DFT results

Calculations on the reaction O-BCl2* + H2O + H2O → O-BCl(OH)* + HCl + H2O (co-reactant's ligand exchange; following O-H* + BCl3 → O-BCl2* + HCl; the grafted B is bonded to one O of the surface) on hydroxylated (101) surface of α-cristobalite SiO2, 4.9 OH nm⁻², all single silanols (cell cross-section 1.63 nm² parallel to the surface) with r2SCAN+rVV10 yield a ZPE shift of the forward reaction barrier, from the adsorbed state of -0.05 eV, a ΔE_ZPE of the TS with respect to the separated reactants of 0.18 eV, a zero-point correction to the co-adsorption energy of both molecules before reaction of 0.22 eV and a ZPE contribution to the overall reaction energy, with reactants and products both at infinite separation of -0.01 eV.
Calculations on the reaction Si-H* + GaEt3 → Si-GaEt2* + C2H6 (ligand exchange on a hydrogen-ended surface) on Si(100)-(2×1), with one H on each dimer atom (1.18 nm² cell) with r2SCAN+rVV10 yield a vibrational zero-point contribution to the energy barrier from the adsorbed state of -0.02 eV, a change in zero-point energy from the separated reactants to the transition state of -0.01 eV, a ΔZPE_ads (pre-reaction state) of 0.01 eV and a ΔE_ZPE of reaction, separated products minus separated reactants of 0.09 eV.
With r2SCAN+rVV10, we obtain for the reaction SiH2* → Si* + H2(g) (elimination from an adsorbed fragment; the group's H leaves with one of its own H atoms) bridging the two atoms of one dimer (Ge and Ge) on 2×1-reconstructed Ge(001), otherwise H-terminated (cell cross-section 2.56 nm² parallel to the surface) (remark: the saddle covers only part of the step) a ZPVE correction to the activation barrier of -0.07 eV.
Calculations on the reaction Si2H6(g) → SiH3* + SiH3* (dissociative adsorption) at the two atoms of one dimer (bare Si and bare Si) on Si0.75Ge0.25(001)-(2×1) with H background coverage around the reaction site (cell cross-section 2.41 nm² parallel to the surface) with r2SCAN+rVV10 (remark: one random arrangement of the alloy) yield a ZPE shift of the forward reaction barrier, from the adsorbed state of 0.00 eV, a ΔE_ZPE of the TS with respect to the separated reactants of 0.03 eV, a zero-point vibrational contribution to ΔE_ads in the pre-reaction state of 0.03 eV and a difference in zero-point energy between the product and the separated reactants (product minus reactants) of 0.04 eV.
With r2SCAN+rVV10, we obtain for the etch step (*Si)2(*SiCl)GeCl + Cl2(g) → (*Si)2GeCl2 + *SiCl2 (Cl2 breaking the Ge-Si dimer bond) on Si0.5Ge0.5(100)-(2×1) surface, each dimer atom capped by one Cl (initial bond lengths at one Ge site: Ge–Cl 2.16 Å, Ge–Si 2.40, 2.41, 2.46 Å, cell area 1.22 nm²) (remark: one random arrangement of the alloy) a difference in zero-point energy between the transition state and the adsorbed state (TS minus adsorbed) of -0.01 eV, a ZPVE correction to the saddle-point energy relative to isolated reactants of 0.00 eV, a change in zero-point energy on adsorption, before reaction of 0.01 eV and a reaction ZPE change, ΔZPE_rxn (product minus separated reactants) of 0.04 eV.
Calculations on the reaction BH2* → BH* + H* (decomposition of an adsorbed fragment; the group's H moves to a surface Ge atom that is two bonds from its site, and its B atom bonds to a surface Sn atom that is bonded to its site) at the two atoms of one dimer (Ge-BH2 and Sn-H) on otherwise clean germanium (001)-(2×1) surface (cell cross-section 2.56 nm² parallel to the surface) with r2SCAN+rVV10 (remark: the surface rearranged as it relaxed) yield a ZPVE correction to the activation barrier of -0.12 eV and a ZPE contribution to the reaction energy ΔE of -0.06 eV.